DFT results

Crystal	Space group	System	experimental value	Theory	Remark	Result
Li₂Ba₂ZrSeS₄	C2/m, No. 12	-	-	DFT (r2SCAN)	-	highest Gamma-point phonon wavenumber of the calculated cell 415.0 cm⁻¹; mixing energy relative to Li₂Ba₂ZrS₅ and Li₂Ba₂ZrSe₅ in the C2/m structure 5.456 meV per atom
RbLiTeI₆	P312, No. 149	-	-	PET-MAD-S 1.6 (machine-learned potential)	-	bulk modulus K 11 GPa
cubic InN	-	-4.5% biaxial strain in the (110) plane	-	SevenNet-l3i5 (machine-learned potential)	-	strain energy E_s 43.34 meV per atom; mean biaxial stress (tension positive) -9.460 GPa
MnWB₄	Immm, No. 71	-	-	r2SCAN+rVV10	-	net magnetization 0.62 Bohr magnetons per atom
Tl₃Ga₃SeS₂Te₃	P1, No. 1	-	-	rVV10	without LO-TO splitting	ω_max(Γ) 319 cm⁻¹
PtAlSi	P4/nmm, No. 129	on the lattice of PtGaSi	-	HSE03+SOC	-	computed band gap E_g 0.00 eV
In2AlPSb2	Cm	-	-	DFT (PBEsol)	doubtful: the gap is so narrow that the bands may be inverted	electron effective mass 0.03 m_e
ZnSc₂Hf	P4/mmm, No. 123	-	-	DFT (PBEsol)	-	E_f -0.18 eV atom⁻¹
ordered SnSe₀.₆Te₀.₄	C2/m, No. 12	on the lattice of Pb5Se3Te2	-	DFT (r2SCAN)	-	mean nearest-neighbour distance 3.001 Å; mean distance d_avg of the 6 nearest atoms from the Sn site 3.163 Å
Sr₂PdCuN	P4/mmm, No. 123	-	-	hybrid DFT (HSE06)	-	polycrystalline shear modulus in the Voigt-Reuss-Hill approximation 36.57 GPa; Young's modulus (Voigt–Reuss–Hill average) 92.22 GPa; elastic modulus C11 119.1 GPa; elastic modulus C12 30.18 GPa; elastic modulus C13 27.92 GPa; elastic modulus C33 175.9 GPa
YInSc₂Al₂N₆	Cm, No. 8	-	-	hybrid DFT (HSE06)	-	computed band gap E_g 2.19 eV
CaC2-type BaO₂	-	+1.5% uniaxial strain along [110], other dimensions held	-	CHGNet 0.3.0 (machine-learned potential)	-	strain energy E_s 1.268 meV per atom; tension-positive uniaxial stress 1.506 GPa
LiCaRuGa3	R3m	-1.5% biaxial strain in the (0001) plane	-	DFT (PBEsol)	-	DOS near E_F (about ±0.2 eV) 0.601 states/eV per atom; mean biaxial stress (tension positive) -2.327 GPa
SnS2	Fd-3m	+5.4% shear strain between [001] and [110]	unstrained SnS2 (CdI2 type (C6), P-3m1): smallest direct gap 2.88 eV (direct transition, optical absorption)	DFT (PBEsol)	-	computed direct band gap 0.932 eV
Sn3Ge3S2Te4	Cm	-	-	DFT (PBEsol)	-	cell volume per atom 26.4 Å³/atom
SrRu₂Ge₂	I4/mmm, No. 139	-	-	DFT (PBEsol)	-	ρ × λ parallel to the c axis 28.82 10⁻¹⁶ Ω m²